Simulation summary

crystal; symmetry; method; remark; result
ordered ZnTe0.125Se0.875; F-43m, no. 216; r2SCAN meta-GGA; -; heat of formation -0.80 eV/atom
Fe6Al2H; Fm-3m; r2SCAN meta-GGA; -; bulk elastic modulus 151 GPa
PrH2 (111) (Fm-3m) on a Lu2SiO5 (10-1) (C2/c) substrate; -; r2SCAN+rVV10; -; "closest atomic contact across the interface 2.12 angstrom; interfacial dipole shift -0.129 eV"
junction between In0.0625Ga0.9375As0.5Sb0.5 and AlAs, pseudomorphic on In0.125Al0.875As(001); -; HSE06 + spin-orbit coupling; -; "ΔE_c (AlAs relative to In0.0625Ga0.9375As0.5Sb0.5) -0.0267 eV; ΔE_v (In0.0625Ga0.9375As0.5Sb0.5 relative to AlAs) 1.17 eV; calculated band gap E_g of In0.0625Ga0.9375As0.5Sb0.5 0.770 eV; calculated band gap E_g of AlAs 1.91 eV"
PtGe (001) (Pnma) on an Al2O3 (100) (C2/m) substrate; -; r2SCAN+rVV10 with HSE06 band edges; this method failed a lab check: a barrier's change between two metals on one substrate; "E_c − E_F at the interface 2.61 eV; E_F − E_v at the interface 4.02 eV"
NiSi on Ga2AsSb(110); -; r2SCAN meta-GGA; -; interfacial energy σ 1.01 J/m²
Zr (0001) (P6_3/mmc) on a Hf2S (0001) (P6_3/mmc) substrate, fit 3; -; r2SCAN+rVV10; -; "work of separation (WoS) 4.43 J/m²; closest atomic contact across the interface 2.64 angstrom; work function of Zr minus that of Hf2S -1.76 eV"
HfFeSb; F-43m, no. 216; r2SCAN meta-GGA; -; "mass per unit volume 10.30 g/cc; energy relative to competing phases 82 meV/atom; cohesive energy per atom 4.86 eV/atom; Fermi-level density of states 0.39 per eV per atom"